melt-quenched amorphous InGaZnO4 (quench rate 270 K/ps), In atom (with a share of the trapped electrons; neighbours O at 2.14, 2.24, 2.25 and 2.48 Å; nearest metal In at 2.86 Å; 1.78 Å from the defect) at an O vacancy holding one H (charge -1; as H on metal; the missing O was bonded to 2 In and 1 Ga; nearest metals In at 1.8 Å, Ga at 2.1 Å, In at 2.4 Å, In at 3.5 Å and Ga at 3.5 Å) by r2SCAN (remark: a learned potential made the glass; it may ionize in a larger cell; metals trap two of the electrons, and in HSE06 such forms are almost never as stable as charge +1) => additional s electron count in the atom's sphere compared with its defect-free value 0.23
CH2CHCHCH2* → CH2CHCHCH* + H* on Ru(10-11) by rev-vdW-DF2 (remark: this method missed its lab check) => forward activation barrier from the adsorbed reactant 0.30 eV, transition-state level on the energy profile, with the gas-phase reactant as zero -2.45 eV
TiAl3 in I4/mmm, Cu migration by the vacancy mechanism, on Al's site, paired with a vacancy of Al by PBEsol on r2SCAN geometries (remark: the same calculation in r2SCAN missed its lab check) => activation energy of diffusion at a fixed vacancy concentration 1.10 eV
normal spinel magnesium aluminium oxide, Cu-for-Al substitution by HSE06 (remark: this method missed its lab check on levels) => zero-phonon transition energy for electron capture by the q = 0 defect 4.28 eV, d_FC (electron capture, initial charge state 0) 1.28 eV, mean energy of the phonons coupled to electron capture by a center of charge 0 78 meV, lower bound to the Huang-Rhys S factor for electron capture at a centre in charge state 0 16.5, classical electron capture barrier for charge state 0 1.75 eV, free-to-bound emission peak (radiative electron capture, initial q = 0) 3.00 eV
amorphous Ga-Zn oxide (Ga:Zn = 1:1), Zn atom (neighbours O at 1.93, 2.03 and 2.09 Å; nearest metal Zn at 2.76 Å; 1.88 Å from the defect) with the most spin in its sphere at an O vacancy (charge +1; the missing O was bonded to 4 Zn; nearest metals Zn at 1.9 Å, Zn at 1.9 Å, Zn at 2.1 Å, Zn at 2.8 Å and Ga at 3.3 Å) by r2SCAN (remark: not checked against measurements; a learned potential made the glass; the isotropic part lacks core polarization; this form is never the stable one in HSE06) => zinc-67 isotropic hyperfine constant 323 MHz, principal ⁶⁷Zn HFCC (smallest in magnitude) 312 MHz, ⁶⁷Zn hyperfine principal value (intermediate in magnitude) 317 MHz, ⁶⁷Zn hyperfine coupling A_zz (largest-magnitude principal value) 339 MHz
pristine RuAl (110) facet, surface Ru atom (bonded to 2 H, 6 Al and 4 Ru; 0.1 Å above the adsorbate-free surface's top heavy atom) beside reacted CoCp2 (split into C10H8Co (on Ru) and 2 × H (on Ru)), coverage 1.00 per nm² by PBEsol ΔSCF on r2SCAN+rVV10 geometries (remark: its lab check passed, but had no case like this; its calibration, in a metal, may not carry over; other products may be lower) => ruthenium 3d5/2 electron binding energy below the Fermi level after calibration against a single experimental peak 278.83 eV
bare Mo(110), ordered monolayer of the phosphonic acid C2H7O3P (R-PO(OH)2 → RPO3H* + ½ H2, R = ethyl), 4.09 molecules per nm², 2 per cell by rev-vdW-DF2 (remark: not checked against measurements) => SAM formation energy per molecule vs the unfunctionalized surface and gas-phase precursor (negative if exothermic) -2.83 eV, monolayer formation energy per unit area from the uncoated surface and the gas (negative if favourable) -11.6 eV/nm², surface work function prior to functionalisation 4.84 eV
gaseous SiH(SH), name: hydrido(sulfanyl)silicon by ωB97M-V//ωB97X-D3(BJ) (remark: not checked against measurements) => ionisation energy (vertical) 9.19 eV, adiabatic IP 8.82 eV, vertical electron affinity 0.51 eV, adiabatic electron affinity (AEA) 0.70 eV, anion vertical electron detachment energy (VEDE) 0.79 eV
the aqueous cleavage of the Si-O bond of Si(CH3)2(OH)-OH (a cluster model of a low-k organosilicate) by F⁻, 3 further explicit waters, etchant at 1 mol/L, associative path by ωB97M-V/SMD//B3LYP-D4 (remark: this method missed its lab check; the change with temperature is unreliable) => effective activation Gibbs energy at 80 °C (maximum rise above the lowest preceding minimum, reactants included) 107.8 kJ/mol, per-bond log10 TST rate (rate in s⁻¹) for 1 M etchant at T = 80 °C -3.1
short-circuited W(110)/Pca2_1-Hf0.5Zr0.5O2(001)/W(110) heterostructure, 8 cation planes thick, ordered alloy, bcc W strained to fit the film, abrupt single-domain model, polarization counted from cubic fluorite, with W in place of all the outermost cations and 1 O added for each outermost cation at its top interface, polarized toward the top interface by TASK on r2SCAN+rVV10 geometries (remark: the same calculation in HSE06 missed its lab check) => n-type Schottky barrier with polarisation pointing away from the interface 1.89 eV, n-type Schottky barrier with polarisation pointing towards the interface 1.81 eV, hole SBH at the interface on the tail side of the polarization vector 3.46 eV, p-type SBH (polarization into the interface) 3.54 eV
wurtzite zinc monoxide in P63mc, defect pair of the H interstitial and a Mg-for-Zn substitution, charge +1, Cs symmetry, local vibrational mode: the 7th highest of 7 found about its light atoms, in a phonon gap by r2SCAN => vibration angle of the defect's Mg atom with respect to the c-axis 44 degrees
Si(OH)2(OSiH3)(CH2NH2) + H2O reaction yielding Si(OH)3(CH2NH2) + SiH3(OH) in water, undissociated molecules at 1 mol/L in pure water, no explicit solvent by LC-ωPBE-D3(BJ)/SMD//B3LYP-D4 (remark: checked against only a few measurements) => change in Gibbs energy on reaction at 25 °C -9.0 kJ/mol